Compound & Space group & System & Functional & Remark & Result \\
\hline
Os2SrO6 & P-31m & +1% isotropic strain within the (0001) plane & LDA & - & V/N 13.4 Å^3/atom \\
BNbO4 & F-43m & - & AM05 & - & static dielectric constant 5.4 \\
CdMgSTe & P3m1 & ε_[0001] = -0.5%, uniaxial & HSE06 & without LO-TO splitting & highest-frequency Γ mode without LO–TO splitting 346 cm^-1 \\
Pd2SrBaP2 & P-3m1 & - & HSE06 & - & calculated energy gap 0.00 eV \\
CuTa2CS2 & P3m1 & - & PBEsol & - & lowest zone-centre optic mode frequency (negative when imaginary) 91.72 cm^-1; basal-plane resistivity due to electron-phonon scattering at 300 K 29.05 μΩ-cm; c-axis resistivity due to electron-phonon scattering at 300 K 164.2 μΩ-cm; EPC constant λ 0.495; electron mean free path λ (300 K) 4.826 nm \\
SnSi2Ge2 & Cm & under an applied pressure of 0.5 GPa & r2SCAN & without LO-TO splitting & highest-frequency Γ mode without LO–TO splitting 404 cm^-1 \\
Zn3CdS2Se2 & Amm2 & - & GLLB-SC & - & average electron effective mass 0.15 m₀ \\
NiIrZrLi & F-43m & - & SevenNet-l3i5 (machine-learned potential) & - & Hill shear modulus 31.56 GPa; VRH Young's modulus 87.75 GPa; elastic stiffness constant C11 152.4 GPa; elastic stiffness constant C12 123.6 GPa; elastic stiffness constant C44 53.00 GPa; Poisson's ratio (Voigt–Reuss–Hill average) 0.390 \\